Simulation summary

N2 adsorbed on Ni-terminated δ-Ni2Si(100) (axes b < a < c) | rev-vdW-DF2 (remark: this method missed its lab check on binding energies) | adsorption free energy in the harmonic approximation at 200 °C and 10 Pa: 0.17 eV | adsorption free energy in the harmonic approximation at 300 °C and 10 Pa: 0.39 eV | adsorption free energy in the harmonic approximation at 400 °C and 10 Pa: 0.60 eV
single Ni adatom on freestanding graphene with a trivacancy (V3), in its adsorbed configuration | r²SCAN+rVV10 | electrons lost by Ni according to Bader charge analysis: 0.68 e | m$_{Hirshfeld}$(Ni): 0.00 Bohr magnetons | net magnetic moment (spin): 0 Bohr magnetons | shortest Ni–C interatomic distance: 1.78 Å
an O vacancy holding one H in amorphous InGaZnO4 (cooled at 3 K/ps), mean over sites | HSE06 (relaxed in HSE06) + transition-state theory with r²SCAN prefactors (remark: a learned potential made the glass; not checked against measurements; in r2SCAN it would probably ionise first at some sites) | log10 hopping rate [s⁻¹], easiest (lowest-E$_{a}$) H hop among metals, charge +1, 100 °C: -9.7 | log10 hopping rate [s⁻¹], easiest (lowest-E$_{a}$) H hop among metals, charge +1, 250 °C: -3.1 | log10 hopping rate [s⁻¹], easiest (lowest-E$_{a}$) H hop among metals, charge +1, 400 °C: 0.7
the reaction Rh(CH2CHCH2)3* + H* → Rh(CH2CHCH2)2* + CH3CHCH2* on Si-terminated MnP-type RhSi(011) (axes b < a < c) | optB88-vdW//rev-vdW-DF2 (remark: this method puts whole depositions too far uphill) | ΔE$_{r}$ (each adsorbed species calculated separately): -2.20 eV
CH$_{3}$C(CH$_{2}$)N(ads) → CH$_{3}$C(CH)N(ads) + H(ads) on the Co(0001) surface | harmonic transition-state theory on RPBE//rev-vdW-DF2 | base-10 logarithm of the forward reaction rate constant in s⁻¹ at 200 °C: 8.3 | base-10 logarithm of the forward reaction rate constant in s⁻¹ at 300 °C: 9.2 | base-10 logarithm of the forward reaction rate constant in s⁻¹ at 400 °C: 9.9 | 300 °C reverse rate constant per site at unit coverages, log10(k/s⁻¹): 8.9
amorphous HfO$_{2}$ with 6.7 OH per 100 Å² of surface, MoO2Cl2 adsorbed on a full inhibitor layer of butylphosphonic acid (bound by BuPO3H2 + OH* → PC4H10O3* + H2O; 3.3 per nm²), supercell area 1.19 nm², p$_{gas}$ = 10 Pa | transition-state theory on rev-vdW-DF2//r²SCAN+rVV10 (remark: not checked against measurements; one patch of a glass that a learned potential made; the reference layer relaxed to a lower form; with estimated vibrations) | lg θ$_{eq}$ for molecular adsorption at 400 °C, with no reactions considered: -10.5
atomic Cl adsorbed on hydroxylated α-Al2O3(0001), with 15.3 bridging OH per nm², coverage 0.73 per nm² | rev-vdW-DF2//r²SCAN+rVV10 (remark: not checked against measurements) | adsorption energy (negative if bound): -1.17 eV | binding energy relative to ½ Cl$_{2}$ (negative = more stable than ½ Cl$_{2}$): 0.24 eV
c-silicon, As$_{Si}$-Se$_{Si}$ complex, net magnetization 0 μB (q = +1), 1 μB (q = 0) | HISS (remark: such values missed their lab check) | full width at half maximum of the emission band at 0 K for electron capture at charge +1: 0.06 eV | emission FWHM at 0 K for hole capture in charge state 0: 0.07 eV
dissociation of adsorbed RuH$_{2}$(PF$_{3}$)$_{3}$ into adsorbed RuH$_{2}$(PF$_{3}$)$_{2}$ and adsorbed PF$_{3}$ on the Ru/Si-terminated (110) surface of CsCl-type RuSi | RPBE//rev-vdW-DF2 | forward activation barrier from the adsorbed reactant: 0.96 eV
clean Si(001)-2×1, reaction GeH4(g) → GeH3* + H* (dissociative adsorption) at the two atoms of one dimer (bare Ge and bare Ge), 2.36 nm² cell | r²SCAN+rVV10 | new Ge-Ge bond length in the product: 2.41 Å | d(H-Ge) of the new bond, product: 1.54 Å
wurtzite AlN with Ca on 25% of the cation sites and Ta on 12.5% of the cation sites, stress-free, one quasi-random Al30Ca12Ta6N48 cell, uniform polarization reversal through the layered hexagonal structure | r²SCAN+rVV10 (remark: this method missed its lab check; real films switch at far lower fields) | intrinsic coercive field from max. dE/dP along the path, forward switching: 19.8 MV/cm | intrinsic coercive field from the maximum slope of the switching path, backward: 17.4 MV/cm
amorphous SiO$_{2}$ capped with amorphous Y$_{2}$O$_{3}$, Y atom (bonded to 6 O at 2.14 to 2.45 Å; 3.6 Å into the amorphous Y2O3 from the interface) in a stack | PBEsol ΔSCF on HSE06 geometries (remark: atoms' shifts narrowly missed their lab check; one small model of the interface) | Y 3d binding energy shift relative to the average inside the amorphous Y$_{2}$O$_{3}$: 0.23 eV | Y 3d BE shift due to initial-state effects, relative to the average BE inside the a-Y$_{2}$O$_{3}$ layer: 0.22 eV | Y 3d binding-energy shift due to final-state effects (reference: average line inside the amorphous Y$_{2}$O$_{3}$ film): 0.01 eV
the gas-phase reaction TiCl(NH2)3 → Ti(NH2)3 + Cl | PBE0-D3(BJ) | Ti-Cl bond length to the leaving ligand in the reactant: 2.238 Å | total Wiberg-Mayer bond index to the leaving ligand: 0.84 | relaxed stretching force constant of the bond being broken: 209 N/m | Bader charge of the leaving ligand in the reactant: -0.66 e | unrelaxed electronic dissociation energy: 491 kJ mol⁻¹
N-for-O substitution in amorphous Ga-Zn oxide with 1 Ga to every 5 Zn, O site with Ga–O = 1.81 Å and Zn–O = 1.86, 1.92 Å before defect formation, E$_{F}$ = E$_{CBM}$, chemical potentials from ½N$_{2}$ and ½O$_{2}$ | HSE06 (relaxed in HSE06) (remark: a learned potential made the glass; not checked against measurements, and a related check on crystals missed; one site in one model; includes a lasting rearrangement of the glass) | defect formation energy, q = +1: 4.97 eV
rutile TiO2 with 1 Si for Ti in 8 formula units, (110) film at -2% biaxial strain, space group C2/m, the ideal rutile cell's axes a ≤ b | LDA (remark: the same calculation in r2SCAN+rVV10 missed its lab check; for one orientation of the dopants; r2SCAN+rVV10 missed a lab check of how strain shifts anatase's soft mode; undoped rutile TiO2 comes out much too soft) | wavenumber of the soft transverse optical phonon polarised along a: 86 cm⁻¹ | polar soft-mode frequency ω$_{SM}$ along b: 86 cm⁻¹ | ω$_{soft}$ (E ∥ c): 245 cm⁻¹ | fraction of the a-axis ionic permittivity due to the soft mode: 0.20 | fraction of the b-axis ionic permittivity due to the soft mode: 0.20 | Δε$_{soft}$/ε$_{ion}$ along c: 0.18
α-cristobalite SiO2(101) with 4.9 single silanols per nm², reaction O-Zr(C5H5)(NMe2)2* + H → O-Zr(C5H5)(NMe2)(NMeCH2)* + H2 (hydrogen abstraction by a radical; following O-H* + ZrCp(NMe2)3 → O-Zr(C5H5)(NMe2)2* + HNMe2; the grafted Zr is bonded to one O of the surface), 1.63 nm² cell | HSE06-D3(BJ)//r²SCAN+rVV10 (remark: not checked against measurements) | final-state energy with the by-product desorbed, referenced to the isolated reactants: -0.55 eV | E(adsorbed products before desorption) − E(separated reactants): -0.61 eV | energy cost of releasing the product molecule from the surface into the gas phase: 0.06 eV
amorphous In-Ga-Zn oxide (In:Ga:Zn = 1:3:2), In atom (bonded to 6 O; 2.68 Å from the defect) at interstitial H (charge +1; as a hydroxyl; nearest metals Zn at 2.5 Å, In at 2.7 Å, Zn at 2.8 Å, Ga at 3.0 Å and Zn at 3.0 Å) | LAK on r²SCAN geometries (remark: such values missed their lab check, which had only other elements; a learned potential made the glass) | ¹¹⁵In NMR quadrupolar coupling parameter C_Q: 300 MHz
amorphous sp²-bonded BN, one Ne atom, at one cell's bottleneck, in a ring of 9 B and 9 N atoms, centred 2.17 Å from the nearest atom of the undisturbed glass, closest contact Ne to N 2.36 Å | transition-state theory on r²SCAN+rVV10 (remark: not checked against measurements; the glass is a bond-switching model; uncertain by an order of magnitude or more; a real film may be far more permeable) | common logarithm of that cell's permeation coefficient in mol/(m s Pa) for a dilute gas at 25 °C: -22.1 | common logarithm of that cell's permeation coefficient in mol/(m s Pa) for a dilute gas at 200 °C: -19.0 | common logarithm of that cell's permeation coefficient in mol/(m s Pa) for a dilute gas at 400 °C: -17.4
amorphous mixed oxide of indium, gallium and zinc in the atomic proportions 2:2:1, O atom (bonded to 3 Ga; 3.15 Å from the defect) at interstitial H (charge -1; as a hydroxyl; nearest metals Ga at 2.4 Å, Zn at 2.6 Å, Zn at 2.6 Å, In at 2.8 Å and Ga at 2.9 Å) | r2SCAN (remark: such values missed their lab check; a learned potential made the glass; it may ionize in a larger cell; metals trap two of the electrons, and in HSE06 such forms are almost never as stable as charge +1) | oxygen-17 quadrupolar coupling C_Q: 4.67 MHz | η$_{Q}$: 0.42
the reaction N2H4* → NH2NH* + H* on Rh(211) | rev-vdW-DF2 (remark: not checked against measurements) | ΔE$_{r}$ (each adsorbed species calculated separately): -0.37 eV
molybdenum (Mo) [#229], under (110)[1$\bar{1}$1] shear, all other stress components relaxed | r2SCAN (remark: this method missed its lab check) | ideal shear strength (first maximum of the true stress): 16.4 GPa | ratio of ideal shear strength to shear modulus: 0.122
pristine W(110), tetrakis(tert-butoxo)hafnium adsorbed on a full inhibitor layer of butanethiol (bound by BuSH → C4H9* + S* + ½ H2; 2.7 per nm²), supercell area 1.48 nm², p$_{gas}$ = 10 Pa | transition-state theory on r²SCAN+rVV10 (remark: not checked against measurements; the inhibitors move aside, over an unknown barrier; with estimated vibrations) | lg θ$_{eq}$ for molecular adsorption at 250 °C, with no reactions considered: -8.8
rock salt GaN with Mg on 8.33% of the cation sites and Nb on 4.17% of the cation sites, stress-free, one quasi-random Ga42Mg4Nb2N48 cell | r2SCAN (remark: the same calculation in r2SCAN+rVV10 missed its lab check) | relative energy with respect to the wurtzite phase: 771.6 meV per formula unit
amorphous In-Ga-Zn oxide (In:Ga:Zn = 3:1:2), O atom (bonded to 1 In, 1 Ga and 2 Zn; 2.99 Å from the defect) at an O vacancy holding one H (charge +1; as H on metal; the missing O was bonded to 2 In and 2 Zn; nearest metals Zn at 1.9 Å, In at 2.1 Å, In at 2.9 Å, Zn at 3.1 Å and Ga at 3.1 Å) | HSE06 on r²SCAN geometries (remark: such values missed their lab check; a learned potential made the glass) | oxygen-17 quadrupolar coupling C_Q: 3.01 MHz
polar Pca2₁ phase of Hf$_{0.5}$Zr$_{0.5}$O$_{2}$ with 3.12 cat.% Ge, zero stress, single Zr$_{16}$Hf$_{15}$GeO$_{64}$ SQS, single domain, axis 1 ∥ long axis, axis 3 ∥ P (fluorite reference) | PBEsol (remark: not checked against measurements) | elastic constant C$_{44}$: 83 GPa | elastic constant C$_{55}$: 80 GPa | elastic constant C$_{66}$: 119 GPa
enargite-type Cu$_{3}$SbS$_{4}$, r2SCAN-relaxed structure, c < b < a | r2SCAN (remark: its Fermi surface is small, so slight doping could change this greatly; it has a gap, or nearly one, in some functional, so may be no metal) | average Fermi velocity: 1.80 ×10⁵ m/s
cyclo-C(CH$_{2}$)CHCHCHCH adsorbed on Ir(211) | detailed balance with unit sticking on rev-vdW-DF2 (remark: this method missed its lab check on binding energies) | log10 of the rate constant for desorption in s⁻¹ at 200 °C: -23.7 | log10 of the rate constant for desorption in s⁻¹ at 300 °C: -16.3 | log10 of the rate constant for desorption in s⁻¹ at 400 °C: -11.1
amorphous mixed oxide of indium, gallium and zinc in the atomic proportions 1:1:2, O atom (bonded to 2 In and 2 Ga at 1.87 to 2.50 Å), defect-free, melt-quenched sample 1 | LAK on r²SCAN geometries (remark: such values missed their lab check; a learned potential made the glass) | oxygen-17 quadrupolar coupling C_Q: 3.86 MHz
substrate-free 1L 2H-MoS$_{2}$ containing an intralayer Ti interstitial | HSE06 (remark: the same atoms are lower as another defect; such sites, shapes and spins missed their lab check) | μ$_{spin}$, net, at charge -1: 1 Bohr magnetons | distance from Ti to the nearest S atom, charge state q = -1: 2.27 Å | Bader partial charge on the Ti atom, cell charge -1: 1.50 e | μ$_{spin}$, net, at charge -2: 0.0 Bohr magnetons | distance from Ti to the nearest Mo atom, charge state q = -2: 2.20 Å | Bader partial charge on the Ti atom, cell charge -2: 1.42 e
polar orthorhombic (space group No. 29) HfO$_{2}$ with La on 6.25% of cation sites, compensating V_O on 1.56% and uncompensated V_O on 3.12% of O sites, zero stress, single Hf$_{30}$La$_{2}$O$_{61}$ SQS, single domain, axis 1 ∥ long axis, axis 3 ∥ P (fluorite reference) | r²SCAN+rVV10 (remark: not checked against measurements) | elastic constant C$_{11}$: 362 GPa | elastic constant C$_{22}$: 366 GPa | elastic constant C$_{33}$: 362 GPa | elastic constant C$_{23}$: 123 GPa | elastic constant C$_{13}$: 112 GPa | elastic constant C$_{12}$: 141 GPa
the gas-phase dissociative electron attachment e⁻ + SiCpF3 → SiCpF2⁻ (rearranged) + F | ωB97M-V//ωB97X-D3(BJ) (remark: not checked against measurements) | thermodynamic threshold energy at 0 K: 4.63 eV
otherwise H-covered Ge(001)-2×1 under +1.5% in-plane strain, reaction Cl* + H* → HCl(g) (recombinative desorption; both atoms leave one Ge atom) with both atoms from the first of two neighbouring top atoms that aren't dimerised (GeH-Cl and GeH-H), 2.64 nm² supercell | r²SCAN+rVV10 | d(H–Cl) at the TS (bond formed): 1.56 Å | R(Ge-H) in the transition-state geometry, bond broken: 1.72 Å | R(Ge-Cl) in the transition-state geometry, bond broken: 2.67 Å | lower bound on the size of the imaginary frequency along the reaction coordinate at the TS: 661 cm⁻¹